Formula & Symmetry & Case & Theory & Remark & Result \\
\hline
surface-bound HCOO on the (110) facet of tungsten & - & 1.14 nm² cell & optB88-vdW//rev-vdW-DF2 & - & mean formation energy per adsorbate (0.9 per nm², against H2O(g), CH4(g) and H2(g)) -0.29 eV; mean formation energy per adsorbate (7.0 per nm², against H2O(g), CH4(g) and H2(g)) -0.44 eV; mean formation energy per adsorbate (7.9 per nm², against H2O(g), CH4(g) and H2(g)) -0.15 eV; mean formation energy per adsorbate (8.8 per nm², against H2O(g), CH4(g) and H2(g)) 0.11 eV \\
a-InGaZnO$_4$ surface, OH coverage 6.9 nm⁻² & - & reaction O-AlMeCl* + H2O → O-AlCl(OH)* + CH4 (co-reactant's ligand exchange; following O-H* + AlMe2Cl → O-AlMeCl* + CH4; the grafted Al is bonded to one O and one OH of the surface), 1.16 nm² cell & rev-vdW-DF2//r2SCAN+rVV10 & not checked against measurements; one patch of a glass that a learned potential made & adsorption energy before reaction (negative if bound) -0.78 eV \\
(111)-oriented CoSi$_2$ with a bare surface ending in the atomic planes Si, Co, Si & - & C atom (in CO; bonded to O, and to Co of the surface) of reacted Co(CO)3(NO) (split into C2CoNO3 (on Co and Si) and CO (on Co)), coverage 0.91 per nm² & r2SCAN+rVV10 & other products may be lower & bond length C-O 1.15 Å; bond length C-Co (to the surface) 1.73 Å; height above the adsorbate-free surface's top heavy atom 1.4 Å \\
H$_3$O⁺-mediated hydrolysis of the Si–O bond of the SiO_xN_y model cluster Si(NHSiH$_3$)(OSiH$_3$)(OH)-OSiH$_3$ in water & - & 3 further explicit waters, etchant at 1 mol/L, associative path & PBE0-D3(BJ)/SMD//B3LYP-D4 & this method missed its lab check & Gibbs energy of the fourth transition state relative to the separated reactants (Si-O breaks, 25 °C) 62.3 kJ/mol; Gibbs energy of the product complex relative to the separated reactants (25 °C) 40.0 kJ/mol \\
the aqueous conversion of [VOF4(H2O)]⁻ (distorted octahedral, singlet) to [VOF4]⁻ (square pyramidal, singlet) & - & balanced by liquid water & ωB97M-V/SMD//B3LYP-D4 with no outer waters & not checked against measurements & standard Gibbs energy change at 25 °C -6.5 kJ/mol \\
amorphous SiO$_2$ with 4.1×10¹⁴ OH/cm² & - & reaction O-H* + MoO2Cl2 → O-MoO2Cl* + HCl at a full inhibitor layer of acetic acid (bound by AcOH + OH* → C2H3O2* + H2O; 3.4 per nm²), less one molecule per cell,, 1.45 nm² cell, gas at 10 Pa & transition-state theory on ωB97M-V//r2SCAN+rVV10 & not checked against measurements; an unconfirmed saddle; one patch of a glass that a learned potential made; the separated products may be too high; the slab has a lower form; with estimated vibrations & log10 of the net rate per site in s⁻¹, ignoring competing reactions (250 °C) -0.2; log10 of the net rate per site in s⁻¹, ignoring competing reactions (400 °C) -0.3; log10 of the net rate per site in s⁻¹, ignoring competing reactions (550 °C) -0.3 \\
aqueous conversion of [Ge(H2PO4)(OH)3(H2O)] (trigonal bipyramidal, singlet, ligand bound by 1 phosphoryl O, protonated at phosphoryl O ×2) to [Ge(H2PO4)(OH)3(H2O)2] (octahedral, singlet, ligand bound by 1 phosphoryl O, protonated at phosphoryl O ×2) & - & balanced by liquid water; ligand, in any protonation state: phosphate & LC-ωPBE-D3(BJ)/SMD//B3LYP-D4 with no outer waters & not checked against measurements & standard Gibbs energy change at 25 °C 32.5 kJ/mol \\
surface reaction SiH$_2$I$_2$* → SiHI$_2$* + H* on the Si-terminated PtSi(011) surface (axes b < a < c) & - & - & RPBE//rev-vdW-DF2 & the barrier may be too low, as DFT didn't follow the whole path & energy of the transition state relative to the gas-phase reactant 0.76 eV \\
non-crystalline In–Ga–Zn oxide with [In]:[Ga]:[Zn] = 4:1:1 & - & O atom (bonded to 2 In and 1 Ga; 2.63 Å from the defect) at interstitial H (charge -1; as H on metal; nearest metals Zn at 1.7 Å, In at 2.1 Å, Ga at 2.2 Å, In at 3.2 Å and In at 3.7 Å) & r²SCAN & not checked against measurements; a learned potential made the glass; usually not the lowest form at this charge; includes a lasting rearrangement of the glass; without the cell's charged background, about 0.2 eV higher per unit of positive charge; with the core hole its sign may differ & initial-state O 1s binding-energy shift (relative to its element's mean in the defect-free film) 0.14 eV; initial-state O 1s binding-energy shift (relative to the same atom without the defect) -0.10 eV \\
non-crystalline In–Ga–Zn oxide with [In]:[Ga]:[Zn] = 5:1:3 & - & nearest metal to an H on metal at interstitial H (charge -1) & LAK ΔSCF on r2SCAN geometries & not checked against measurements; a learned potential made the glass; without the cell's charged background, about 0.2 eV higher per unit of positive charge; some sites include a lasting rearrangement of the glass; most sites probably have a lower form & core-level Zn 2p binding-energy shift (relative to its element's mean in the defect-free film, mean over the 3 sites where it's bonded to 3 O and 1 H) -0.12 eV; core-level Zn 2p binding-energy shift (relative to its element's mean in the defect-free film, mean over the 4 sites where it's bonded to 4 O and 1 H) -0.17 eV \\
tetragonal (P42/nmc) ZrO2 with Y on 6.25% of the cation sites and Nb on 6.25% of the cation sites & - & stress-free, one quasi-random Zr28Y2Nb2O64 cell & r2SCAN+rVV10 & not checked against measurements & shortest edge of the pseudocubic cell 5.088 Å; middle edge of the pseudocubic cell 5.103 Å; longest edge of the pseudocubic cell 5.202 Å \\
reaction of [Hg(H$_2$O)$_6$]²⁺ with C$_6$H$_4$N$_3$⁻ in water to give [Hg(C$_6$H$_5$N$_3$)(OH)(H$_2$O)]⁺ and 4 H$_2$O & - & ligand, in any protonation state: benzotriazole & PBE0-D3(BJ)/SMD//B3LYP-D4 with 12 explicit outer waters & the same calculation in ωB97M-V/SMD missed its lab check; the method's mean absolute error on like measurements is 2.2 log units & log10 of the binding constant at 25 °C 10.7 \\
Ta(HN(CH3)2)(N(CH3)2)2(NH2) adsorbed on N-terminated ε-TaN(10-11) & - & - & rev-vdW-DF2 & this method missed its lab check & formation energy (against Ta(s), CH4(g), NH3(g) and H2(g)) 0.75 eV \\
the gas-phase reaction Se(NEt2)2 + H2O → Se(NEt2)(OH) + HNEt2 & - & - & CCSD(T)//PBE0-D3(BJ) & not checked against measurements; the barrier from the reactants' complex may be much higher & activation enthalpy at 298 K (one step, from separated reactants) 127.4 kJ/mol \\
loss of one H atom from adsorbed C$_2$H$_6$ to the Rh(211) surface, leaving C$_2$H$_5$* and H* & - & - & rev-vdW-DF2 & not checked against measurements & reaction energy (each species adsorbed separately) -0.29 eV \\
zinc blende Ge$_{0.5}$Si$_{0.5}$ & F-43m & Pd substitutional on Ge (Pd$_{\mathrm{Ge}}$), ordered model, neutral, 1e20 defects/cm³ & PBEsol (partly with r2SCAN force constants) + T-matrix and Boltzmann transport & the same calculation in r2SCAN missed its lab check; rough, as its electronic state depends on the k-points; the real, disordered material conducts heat much less well; the force constants are rough & reduction of the lattice thermal conductivity at 300 K 78 %; added thermal resistivity at 300 K 33 m K/kW \\
gas-phase reaction Mo(CO)5 + Si(OH)(OSiH3)3 → MoH(OSi(OSiH3)3)(CO)5 & - & second reactant: a molecular model of a lone silanol; surface modeled: silica & ωB97X-D3(BJ) & - & Hirshfeld charge on the Mo in the first reactant 0.27 e; H-O distance (reacting bond in the second reactant) 0.96 Å; H-O Mayer bond order (reacting bond in the second reactant) 0.93 \\
Si$_2$Cl$_6$/Ta(110), clean surface & - & coverage 0.81 per nm², intact & rev-vdW-DF2 & the same calculation in r2SCAN+rVV10 missed its lab check; at best metastable, as a reacted form is lower in r2SCAN+rVV10 & adsorption energy (negative if bound) -0.48 eV \\
TiAl & P4/mmm & N trapped at a vacancy of Ti, N next to 2 Al and 3 Ti & PBEsol on rescaled r2SCAN geometries & not checked against measurements; run without spin, though r2SCAN would give the crystal moments; a site further from the vacancy may bind it more & binding energy of interstitial N to the vacancy (positive if they attract, without zero-point energy) -0.09 eV; binding energy of interstitial N to the vacancy (positive if they attract, with zero-point energy from r2SCAN) -0.08 eV \\
amorphous Al2O3 with 7.2 OH per nm² & - & reaction O-H* + MoOCl4 → O-MoOCl3* + HCl, 1.11 nm² cell, gas at 10 Pa & transition-state theory on HSE06-D3(BJ)//r2SCAN+rVV10 & r2SCAN+rVV10 missed its lab check on sticking probabilities; includes a surface proton's move; one patch of a glass that a learned potential made; other bonds change too; the slab has a lower form & log10 of the net rate per site in s⁻¹, ignoring competing reactions (150 °C) 4.2; log10 of the net rate per site in s⁻¹, ignoring competing reactions (250 °C) 4.2; log10 of the net rate per site in s⁻¹, ignoring competing reactions (350 °C) 4.1; log10 of the net rate per site in s⁻¹, ignoring competing reactions (450 °C) 4.1 \\
wurtzite AlN & P63mc & Y on Al's site next to a vacancy of Al, net spin 2 μB at charge +1 and 3 μB at charge 0, in a metastable form at charge 0 & HSE & the same atoms are lower as another defect; a lower electronic state was found & mass-weighted displacement ΔQ between the charge states (+1/0) 2.16 amu^½ Å; largest displacement of an atom between the charge states (+1/0) 0.22 Å \\
amorphous form of Ga$_2$O$_3$ & - & Ga atom (neighbours O at 1.86, 1.88, 1.91, 1.94 and 2.07 Å; nearest metal Ga at 2.80 Å; 2.57 Å from the defect) at interstitial H (charge +1; as a hydroxyl; nearest metals Ga at 2.5 Å, Ga at 2.6 Å, Ga at 2.6 Å, Ga at 3.2 Å and Ga at 3.3 Å) & LAK ΔSCF on r2SCAN geometries & not checked against measurements; a learned potential made the glass; without the cell's charged background, about 0.2 eV higher per unit of positive charge & core-level Ga 2p binding-energy shift (relative to its element's mean in the defect-free film) 0.16 eV \\
Ru & - & lattice vacancy neighboring a Mo substitutional (v$_{\mathrm{Ru}}$–Mo$_{\mathrm{Ru}}$), in the lowest form on its migration path & GGA-PBEsol & a rival form or path lies close; this method missed its lab check & lowest principal value of the elastic dipole (positive if it expands the crystal) -6.7 eV; middle principal value of the elastic dipole (positive if it expands the crystal) -5.1 eV; highest principal value of the elastic dipole (positive if it expands the crystal) -3.6 eV \\
MoI$_2$(a) + H(a) → MoI(a) + HI(a) reaction on the Si-terminated (10-11) slab of hexagonal MoSi$_2$ & - & - & harmonic transition-state theory on r2SCAN+rVV10//rev-vdW-DF2 & the same calculation in rev-vdW-DF2 missed its lab check on barriers; the saddle is only one stage's, and another may be higher; DFT didn't follow the whole path & log10 of the forward rate constant in s⁻¹ (200 °C, per site at unit coverages) -5.2; log10 of the forward rate constant in s⁻¹ (300 °C, per site at unit coverages) -2.0; log10 of the forward rate constant in s⁻¹ (400 °C, per site at unit coverages) 0.2; log10 of the backward rate constant in s⁻¹ (300 °C, per site at unit coverages) 11.3 \\